monoclinic P21/c Hf0.5Zr0.5O2 with 12.5% cation-site Sc doping and 3.12% of O sites vacant for charge compensation, Hf14Zr14Sc4O62 SQS supercell, one configuration, matched to the polar phase's (001) plane at +2% biaxial strain, own lowest-energy orientation / PBEsol (remark: not checked against measurements) / average low-frequency dielectric constant at constant strain 18.7 / ε_r,⊥ (static, clamped), long axis and twofold axis in the film's plane 20.5 / tr(ε_∞)/3 5.01 / smallest principal static relative permittivity, strain-clamped 16.3 / intermediate principal low-frequency dielectric constant at constant strain, ionic plus electronic 19.3 / largest eigenvalue of the static dielectric tensor at fixed strain 20.6
perovskite modification of BaTiO3, (110) film clamped to the lattice of SrRuO3, space group Amm2, pseudocubic axes a ≤ b, single domain at 0 K and fixed strain / LDA (remark: the same calculation in r2SCAN+rVV10 missed its lab check; the cell is polar, so this may be a frozen ferroelectric's response) / avg. static dielectric constant κ 88.0 / out-of-plane ε(0) 64.9 / static relative permittivity along the a axis 71.6 / static κ along the b axis 71.7 / total (ionic + electronic) dielectric constant in the c direction 121
monoclinic P21/c HfO2 with 3.12% cation-site Ba doping and 1.56% of O sites vacant for charge compensation, Hf31BaO63 SQS supercell, one configuration, matched to the polar phase's (001) plane at -3% biaxial strain, own lowest-energy orientation / PBEsol (remark: not checked against measurements) / average low-frequency dielectric constant at constant strain 17.5 / zero-frequency out-of-plane permittivity, strain-clamped, with the long axis along the film normal and an in-plane twofold axis 15.5 / tr(ε_∞)/3 5.01 / smallest principal static relative permittivity, strain-clamped 14.9 / intermediate principal low-frequency dielectric constant at constant strain, ionic plus electronic 18.4 / largest eigenvalue of the static dielectric tensor at fixed strain 19.1
monoclinic (P21/c) ZrO2 with Bi on 6.25% of the cation sites and compensating vacancies on 1.56% of the O sites, stress-free, one quasi-random Zr30Bi2O63 cell / r2SCAN+rVV10 / average low-frequency dielectric constant at constant strain 20.8 / smallest principal static relative permittivity, strain-clamped 17.2 / intermediate principal low-frequency dielectric constant at constant strain, ionic plus electronic 22.0 / largest eigenvalue of the static dielectric tensor at fixed strain 23.2